First-principles data

In the lab, ZnSnAs2 (I-42d) shows a density of 5.53 g/cm³ (chalcopyrite, pycnometric).
Task: estimate the r²SCAN+rVV10 result for chalcopyrite ZnSnAs2.
Answer: density 5.55 g/cm3, signed distance to the hull of all other phases (positive above) -98 meV/atom and cohesive energy per atom 3.07 eV per atom

Task: estimate the r²SCAN result for W6TcSi2 (space group I4/mmm, #139).
Answer: density 15.55 g/cm3, signed distance to the hull of all other phases (positive above) 114 meV/atom, cohesive energy per atom 7.12 eV per atom and DOS at the Fermi level 0.43 per eV per atom

Task: estimate the r²SCAN result for Co3Be (space group P4/mmm, #123).
Answer: density 7.80 g/cm3, cohesive energy per atom 4.56 eV per atom and DOS at the Fermi level 0.629 per eV per atom

Task: estimate the r²SCAN result for CaRuSb2Te6 (space group C2/m).
Answer: density 5.98 g/cm3, signed distance to the hull of all other phases (positive above) 184 meV/atom, cohesive energy per atom 3.09 eV per atom and DOS at the Fermi level 0.25 per eV per atom

Task: estimate the r²SCAN result for Cs3PrN2 (space group C2/m, #12).
Answer: density 2.44 g/cm3, signed distance to the hull of all other phases (positive above) 121 meV/atom and DOS at the Fermi level 0.54 per eV per atom

As measured, PdBe (Pm-3m) has a density of 8.54 g/cm³ (X-ray density).
Q: What does GGA-PBEsol give for CsCl-type PdBe?
A: The density is 8.75 g/cm3, the signed distance to the hull of all other phases (positive above) is -53 meV/atom and the DOS at the Fermi level is 0.48 per eV per atom.

Q: What does r²SCAN give for Ta2Re2OsIn (space group P-3m1, #164)?
A: The density is 17.62 g/cm3, the cohesive energy per atom is 7.06 eV per atom and the DOS at the Fermi level is 0.683 per eV per atom.

Q: What does r²SCAN give for MnCoGe2 (space group P21)?
A: The density is 8.27 g/cm3, the signed distance to the hull of all other phases (positive above) is 169 meV/atom, the cohesive energy per atom is 3.94 eV per atom and the DOS at the Fermi level is 0.48 per eV per atom.

Task: estimate the r²SCAN result for GaRuNbO6 (space group Pnc2, #30).
Answer: density 6.23 g/cm3, signed distance to the hull of all other phases (positive above) 88 meV/atom and cohesive energy per atom 5.64 eV per atom

Q: What does r²SCAN give for ReN2 (space group C2/m, #12)?
A: The density is 13.10 g/cm3, the signed distance to the hull of all other phases (positive above) is 109 meV/atom, the cohesive energy per atom is 5.65 eV per atom and the DOS at the Fermi level is 0.19 per eV per atom.

Task: estimate the r²SCAN result for W3Ni (space group Pm-3n, #223).
Answer: density 17.36 g/cm3, signed distance to the hull of all other phases (positive above) 196 meV/atom, cohesive energy per atom 6.97 eV per atom and DOS at the Fermi level 0.99 per eV per atom

Task: estimate the GGA-PBEsol result for Zr2TaFe6 (space group P-3m1).
Answer: density 9.62 g/cm3, signed distance to the hull of all other phases (positive above) 26 meV/atom and DOS at the Fermi level 1.05 per eV per atom